First-principles data

Crystal, System, Method, Te 5p contribution to the orbital from which the electron is removed in vertical ionisation [%], O 2p contribution to the orbital from which the electron is removed in vertical ionisation [%], Root-mean-square radius of the orbital emptied on vertical ionisation [Å]
gaseous Te(OMe)2, name: dimethoxotellurium, ωB97M-V//ωB97X-D3(BJ), 88, 8, 1.6